Calculations on MgNi$_{6}$As$_{3}$P in P$\bar{6}$m2 with GGA-PBEsol yield a near-Fermi-level density of states (DOS, window half-width ≈ 0.4 eV) of 0.568 states/eV per atom and a mixing enthalpy with respect to P$\bar{6}$m2 MgNi$_{6}$As$_{4}$ and P$\bar{6}$m2 MgNi$_{6}$P$_{4}$ of -12.02 meV atom⁻¹. With HSE06 hybrid DFT, we obtain for ordered MgSi$_{0.5}$Ge$_{0.5}$PAs in C2 a calculated band gap of 2.01 eV. Calculations on the Vac$_{\mathrm{Pd}}$ (q = 0) defect (site 4 of 5) in ScVPd$_{14}$ in P4/mmm (32-site supercell, all Δμ = 0 relative to the elemental phases) with PET-OMat-S (machine-learned potential) yield a formation enthalpy of 1.45 eV. Calculations on the As$_{\mathrm{Al}}$ (q = 0) defect (site 1 of 2) in Ga$_{4}$Al$_{2}$PAs$_{5}$ in P1 (24-site supercell, all Δμ = 0 relative to the elemental phases) with HSE06 hybrid DFT (remark: doubtful: it includes the strain energy of another functional's geometry) yield a formation enthalpy of 2.95 eV. Calculations on Ta4Co7IrAl4 in Immm (close pair) with HSEsol (remark: doubtful: it includes the strain energy of another functional's geometry) yield a pair interaction energy E$_{int}$ (negative values indicate attraction) of 0.029 eV. With DFT-LDA, we obtain for the Au$_{\mathrm{Pt}}$ defect in Nb$_{2}$Mn$_{3}$Pt in R$\bar{3}$m (on 1 of 4 sublattice sites) (remark: doubtful: it includes the strain energy of another functional's geometry) a substitution energy of 1.36 eV. Calculations on Ga$_{2}$Al$_{2}$NP$_{3}$ in P1 with HSE06 hybrid DFT yield a calculated largest gap near E$_{F}$ of 1.074 eV and a calculated E$_{LUMO}$ − E$_{HOMO}$ of 1.074 eV. Calculations on the V$_{\mathrm{In}}$ (q = 0) defect (site 2 of 4) in In$_{4}$Ga$_{2}$PAs$_{5}$ in P1 (simulation box of 36 atoms) with r2SCAN+D3(BJ) yield a calculated largest gap near E$_{F}$ of 0.310 eV and a calculated E$_{LUMO}$ − E$_{HOMO}$ of 0.000 eV.